DFT results

When ZrMoGe4 [F222] (on the lattice of TiMoGe4) is calculated with DFT-r2SCAN, the mean nearest-neighbour (NN) spacing is 2.581 Å and the average distance from the Zr site to its 10 nearest neighbors is 2.773 Å.
We ran DFT-r2SCAN on the Mn-Fe-Pd compound MnFe$_5$Pd$_2$ [Pmmm, #47] ((001) in-plane biaxial strain of +2%, no out-of-plane cell relaxation) and found that its mean nearest-neighbour (NN) spacing is 2.578 Å, its shortest Fe nearest-neighbour distance is 2.540 Å and its d$_{max}$ from Fe to its first coordination shell is 3.276 Å.
We ran DFT-r2SCAN on Nb7Sn [I4/mmm] (+2.4% biaxial strain in the (110) plane, other dimensions held) and found that its mean nearest-neighbour (NN) spacing is 2.883 Å, its shortest Nb nearest-neighbour distance is 2.846 Å and its d$_{max}$ from Nb to its first coordination shell is 3.657 Å.
When GaB$_5$P$_6$ [P3m1, #156] ((10$\bar{1}$0) in-plane biaxial strain of +3%, no out-of-plane cell relaxation) is calculated with DFT-r2SCAN, the mean nearest-neighbour (NN) spacing is 2.034 Å, the shortest B nearest-neighbour distance is 2.014 Å and the d$_{max}$ from B to its first coordination shell is 2.048 Å.
When tetragonal BiOBr [P4/nmm, #129] ((001) in-plane biaxial strain of -4.5%, no out-of-plane cell relaxation) is calculated with HSE06+D3, the mean nearest-neighbour (NN) spacing is 2.546 Å, the shortest O nearest-neighbour distance is 2.271 Å and the d$_{max}$ from O to its first coordination shell is 2.271 Å.
We ran DFT-r2SCAN on the Zr-Os-Ru compound Zr$_8$OsRu [P$\bar{1}$, #2] (+1.6% strain along the [001] axis, no transverse cell relaxation) and found that its mean nearest-neighbour (NN) spacing is 2.835 Å, its shortest Os nearest-neighbour distance is 2.832 Å and its d$_{max}$ from Os to its first coordination shell is 2.840 Å.
We ran DFT-PBEsol on silver aluminum selenide (AgAlSe$_2$) [I4/mcm, #140] (lattice parameters set to NaAlSe$_2$ values) and found that its mean nearest-neighbour (NN) spacing is 2.615 Å and its average distance from the Ag site to its 10 nearest neighbors is 3.192 Å.
When the Ru-Co-Pt-Al compound Ru$_4$CoPtAl$_6$ [P4/mmm, #123] ((001) in-plane biaxial strain of +1%, no out-of-plane cell relaxation) is calculated with DFT-r2SCAN, the mean nearest-neighbour (NN) spacing is 2.567 Å, the shortest Pt nearest-neighbour distance is 2.682 Å and the d$_{max}$ from Pt to its first coordination shell is 3.013 Å.
We ran DFT-r2SCAN on K2CdSnCl6 [R3] (on the lattice of K2CdSnBr6) and found that its mean nearest-neighbour (NN) spacing is 2.775 Å and its average distance from the Cl site to its 4 nearest neighbors is 3.121 Å.
We ran DFT-r2SCAN on the W-Nb-Pt compound WNb$_2$Pt [Amm2, #38] (lattice parameters set to WMo$_2$Pt values) and found that its mean nearest-neighbour (NN) spacing is 2.667 Å and its average distance from the Nb site to its 12 nearest neighbors is 2.812 Å.
When Zr2HgGa [P4/mmm] (on the lattice of Zr2HgAl) is calculated with DFT-r2SCAN, the mean nearest-neighbour (NN) spacing is 2.963 Å and the average distance from the Ga site to its 12 nearest neighbors is 2.973 Å.
We ran DFT-r2SCAN on ScSiO [R$\bar{3}$m, #166] (lattice parameters set to YSiO values) and found that its mean nearest-neighbour (NN) spacing is 2.221 Å and its average distance from the Sc site to its 4 nearest neighbors is 2.209 Å.